Computed values

r2SCAN+U predicts that LiFeCrO4 (Pnma) has a density of 4.04 g/cm³ and an energy above competing phases of 134 meV/atom.